DFT results

According to RPBE, a single Mo adatom on Cu(110) under 3% of biaxial compression (remark: not checked against measurements; the adatom is metastable, as it's lower once it enters or rearranges the surface; the adatom is partly embedded, or the surface buckles under it) has an exchange diffusion barrier with a surface atom of 0.039 eV.